With r2SCAN, we obtain for a He interstitial in Ti3CO (#15) a binding energy of one added He atom of -2.74 eV, a volume that one added He atom takes up of 5.5 Å³ and a change of the cell's net moment with one He atom added of 0.00 μB.
Calculations on a He interstitial in U3GeSi4 (#38) with r2SCAN yield a binding energy of one added He atom of -1.27 eV, a volume that one added He atom takes up of 6.1 Å³ and a change of the cell's net moment with one He atom added of 0.07 μB.
Calculations on a He interstitial in Ti2Sr2As2OF2 (#139) with r2SCAN yield a binding energy of one added He atom of -1.07 eV, a volume that one added He atom takes up of 7.4 Å³ and a change of the cell's net moment with one He atom added of 0.00 μB.
Calculations on a He interstitial in Ti2Al18Ga4NiMg2Na2O41 (#8) with r2SCAN yield a binding energy of one added He atom of -0.36 eV, a volume that one added He atom takes up of 0.9 Å³ and a change of the cell's net moment with one He atom added of 0.00 μB.
Calculations on a He interstitial in Ta3Ca2C5 (#10) with r2SCAN yield a binding energy of one added He atom of -0.72 eV, a volume that one added He atom takes up of 3.2 Å³ and a change of the cell's net moment with one He atom added of 0.00 μB.
With r2SCAN, we obtain for interstitial He in Sc4TaC4 (R-3m) a binding energy of one added He atom of -0.79 eV, a volume that one added He atom takes up of -0.2 Å³ and a change of the cell's net moment with one He atom added of 0.90 μB.
With r2SCAN, we obtain for a He interstitial in AuTaTi2C2 (#194) a binding energy of one added He atom of -2.82 eV, a volume that one added He atom takes up of 6.8 Å³ and a change of the cell's net moment with one He atom added of 0.00 μB.
With r2SCAN, we obtain for a He interstitial in Pd5Ca2O12 (#2) (remark: in a cell of 19 atoms) a binding energy of one added He atom of -0.32 eV and a volume that one added He atom takes up of 3.3 Å³.
Calculations on a He interstitial in Ti5Na2O11 (#12) with PBEsol yield a binding energy of one added He atom of -0.60 eV, a volume that one added He atom takes up of 4.4 Å³ and a change of the cell's net moment with one He atom added of 0.00 μB.
With r2SCAN, we obtain for a He interstitial in Bi2Al2Ru6Ti6K (#25) a binding energy of one added He atom of -0.56 eV, a volume that one added He atom takes up of 16.1 Å³ and a change of the cell's net moment with one He atom added of 0.00 μB.
Calculations on a He interstitial in PdLu6Ge2Si8 (#25) with r2SCAN yield a binding energy of one added He atom of -1.48 eV, a volume that one added He atom takes up of 5.6 Å³ and a change of the cell's net moment with one He atom added of 0.00 μB.
Calculations on a He interstitial in anti-CdI2-type tantalum hemicarbide with r2SCAN yield a binding energy of one added He atom of -4.49 eV, a volume that one added He atom takes up of 4.6 Å³ and a change of the cell's net moment with one He atom added of 0.00 μB.
Calculations on a He interstitial in SnZr3N (#63) with r2SCAN yield a binding energy of one added He atom of -2.75 eV, a volume that one added He atom takes up of 6.6 Å³ and a change of the cell's net moment with one He atom added of 0.00 μB.
With r2SCAN, we obtain for a He interstitial in Hf3Sc2N6 (#12) a binding energy of one added He atom of -0.71 eV, a volume that one added He atom takes up of 1.9 Å³ and a change of the cell's net moment with one He atom added of 0.00 μB.
Calculations on a He interstitial in Zr4HfN6 (#12) with r2SCAN yield a binding energy of one added He atom of -0.65 eV, a volume that one added He atom takes up of 1.7 Å³ and a change of the cell's net moment with one He atom added of 0.00 μB.
With r2SCAN, we obtain for a He interstitial in Pt4Ni12Sc6Si7 (#216) a binding energy of one added He atom of -0.90 eV, a volume that one added He atom takes up of 1.4 Å³ and a change of the cell's net moment with one He atom added of 0.00 μB.
With r2SCAN, we obtain for interstitial He in Ca6FeCrN6 (P-6) a binding energy of one added He atom of -0.48 eV, a volume that one added He atom takes up of 2.6 Å³ and a change of the cell's net moment with one He atom added of 0.00 μB.
With r2SCAN, we obtain for a He interstitial in Pb2Ti9C6 (#162) (remark: in a cell of 17 atoms) a binding energy of one added He atom of -0.85 eV and a volume that one added He atom takes up of 3.0 Å³.
With r2SCAN, we obtain for a He interstitial in Pt9Sc10 (#87) a binding energy of one added He atom of -1.30 eV, a volume that one added He atom takes up of 3.7 Å³ and a change of the cell's net moment with one He atom added of 0.00 μB.
Calculations on a He interstitial in Ta2Al2KRbO6F6 (#44) with r2SCAN (remark: in a cell of 18 atoms) yield a binding energy of one added He atom of -0.21 eV and a volume that one added He atom takes up of 3.4 Å³.
With r2SCAN, we obtain for interstitial He in GeSiO4 (C2) a binding energy of one added He atom of -0.49 eV, a volume that one added He atom takes up of 9.5 Å³ and a change of the cell's net moment with one He atom added of 0.00 μB.
Calculations on a He interstitial in CrCa3N3 (#63) with r2SCAN (remark: in a cell of 14 atoms) yield a binding energy of one added He atom of -1.08 eV and a volume that one added He atom takes up of 4.8 Å³.
Calculations on a He interstitial in OsY2O6 (#136) with r2SCAN yield a binding energy of one added He atom of -0.82 eV, a volume that one added He atom takes up of -3.7 Å³ and a change of the cell's net moment with one He atom added of 0.00 μB.
Calculations on interstitial He in Al7O10 (C2/m) with r2SCAN yield a binding energy of one added He atom of -0.19 eV, a volume that one added He atom takes up of 3.6 Å³ and a change of the cell's net moment with one He atom added of 0.00 μB.
With r2SCAN, we obtain for interstitial He in Ca2Ta4C5 (P-3m1) a binding energy of one added He atom of -1.26 eV, a volume that one added He atom takes up of 4.8 Å³ and a change of the cell's net moment with one He atom added of 0.00 μB.
With r2SCAN, we obtain for interstitial He in KTaN2 (Pna21) a binding energy of one added He atom of -0.56 eV, a volume that one added He atom takes up of 4.5 Å³ and a change of the cell's net moment with one He atom added of 0.00 μB.
Calculations on a He interstitial in Sc2Ba2O5 (#123) with r2SCAN yield a binding energy of one added He atom of -0.40 eV, a volume that one added He atom takes up of 2.4 Å³ and a change of the cell's net moment with one He atom added of 0.00 μB.
With r2SCAN, we obtain for a He interstitial in Sn4Nb6Hf4MgC8 (#166) a binding energy of one added He atom of -1.52 eV, a volume that one added He atom takes up of 4.0 Å³ and a change of the cell's net moment with one He atom added of 0.00 μB.
Calculations on interstitial He in HfZr4C4 (I4/m) with r2SCAN (remark: in a cell of 18 atoms) yield a binding energy of one added He atom of -2.44 eV and a volume that one added He atom takes up of 3.9 Å³.
Calculations on a He interstitial in Hf2Sc2Ba4O11 (#123) with r2SCAN yield a binding energy of one added He atom of -0.40 eV, a volume that one added He atom takes up of 2.3 Å³ and a change of the cell's net moment with one He atom added of 0.00 μB.
With r2SCAN, we obtain for a He interstitial in NiZr2P2 (#194) a binding energy of one added He atom of -2.86 eV, a volume that one added He atom takes up of 6.7 Å³ and a change of the cell's net moment with one He atom added of 0.00 μB.
With r2SCAN, we obtain for a He interstitial in TaCaN2 (#194) a binding energy of one added He atom of -2.59 eV, a volume that one added He atom takes up of 4.5 Å³ and a change of the cell's net moment with one He atom added of 0.03 μB.